Calculated properties

hybrid DFT (HSE06) gives Al4Ge3O12 [#12] a calculated smallest valence-to-conduction band separation at the same k-point of 4.84 eV. hybrid DFT (HSE06) gives NaO3 [Pcca] a calculated smallest valence-to-conduction band separation at the same k-point of 3.37 eV. hybrid DFT (HSE06) gives Sr3O2(OH)2 [#166] a calculated smallest valence-to-conduction band separation at the same k-point of 5.24 eV. hybrid DFT (HSE06) gives LiAgHgGeSe4 [#82] a calculated smallest valence-to-conduction band separation at the same k-point of 1.33 eV. hybrid DFT (HSE06) predicts that BaHSi2B2O8F [#1] has a calculated smallest valence-to-conduction band separation at the same k-point of 6.08 eV. hybrid DFT (HSE06) gives Ca2Mg3CdP4 [#164] a calculated smallest valence-to-conduction band separation at the same k-point of 1.83 eV and a calculated Eg (with SOC) of 1.83 eV. hybrid DFT (HSE06) gives AgBiF4 [#141] a calculated smallest valence-to-conduction band separation at the same k-point of 4.86 eV and a calculated Eg (with SOC) of 4.13 eV. hybrid DFT (HSE06) predicts that LiZnAsO4 [I-4] has a calculated smallest valence-to-conduction band separation at the same k-point of 5.48 eV and a calculated Eg (with SOC) of 5.19 eV.